Simulation summary

r2SCAN run on BaAu3Bi3 (space group P63/m), neutral Ba-on-Bi antisite, 28-atom cell finished: density of states within about 0.4 eV of the Fermi level = 0.365 states/eV per atom
BEEF-vdW run on V5Cr (space group P63/mmc, No. 194) finished: density of states within about 0.4 eV of the Fermi level = 0.765 states/eV per atom
HSE06 run on PtCu3 (space group Fmmm, No. 69) finished: density of states within about 0.4 eV of the Fermi level = 0.240 states/eV per atom
r2SCAN run on CaAu10Cu2 (space group P-1, No. 2), neutral Au-on-Cu antisite defect, 26-atom cell finished: density of states within about 0.4 eV of the Fermi level = 0.258 states/eV per atom
v2-sregTM run on ZrIn3 (space group I4/mmm, No. 139) finished: density of states within about 0.4 eV of the Fermi level = 0.385 states/eV per atom
MS-B86bl run on La3Ni2IrZn3 (space group P-6) finished: density of states within about 0.4 eV of the Fermi level = 0.630 states/eV per atom, energy of mixing from LaIrZn and LaNiZn in the P-62m structure = -8.530 meV/atom
r2SCAN run on FeRh4 (space group I4/mmm) (remark: not the ground state) finished: density of states within about 0.4 eV of the Fermi level = 1.206 states/eV per atom, spin polarisation near the Fermi level = -4.16 %, largest spin moment on one atom = 3.267 μB
r2SCAN+D3(BJ) run on Ta2Se (space group P4/nmm, No. 129), substitutional Cl impurity at the Se site, 1 in 8 finished: density of states within about 0.4 eV of the Fermi level = 0.597 states/eV per atom